DFT results

r2SCAN+rVV10 run on monoclinic CsRbKAuPb3Sn in Pc, (101) slab finished: surface energy = 0.28 J/m2
r2SCAN+rVV10 run on trigonal La5Th8PuAm in P3m1, (0001) slab finished: surface energy = 0.89 J/m2
r²SCAN run on monoclinic LaYTiO5 in P2_1/c finished: formation energy = -3.65 eV/atom
r²SCAN run on trigonal Ta9Ir2Cu in P-3c1 finished: magnetic moment = 0.00 μB/atom
r²SCAN run on trigonal NaCuCoSe2 in P3m1 finished: volume = 19.7 Å³/atom
r2SCAN+rVV10 run on monoclinic Ga2HfTe5 in P2_1/m, without spin polarization finished: density = 6.25 g/cm³, cohesive energy = 3.74 eV/atom, states at Fermi level = 0.134 per eV per atom
a photovoltaic cell's simulation (drift-diffusion, with HSE06's gap and AMSET on r2SCAN's bands) run on orthorhombic LiInSe2 (lithium indium selenide) in Pna2_1, light: 450, lifetime: 1, gap: HSE06, bands: semilocal finished: cell efficiency under the laser at 450 nm = 63.1 %, open-circuit voltage under the laser at 450 nm = 2.09 V, short-circuit current per watt under the laser at 450 nm = 348 mA/W, fill factor under the laser at 450 nm = 87 %
r²SCAN run on monoclinic Mg2Al4ZrSiN8 in Pm finished: calculated band gap = 3.90 eV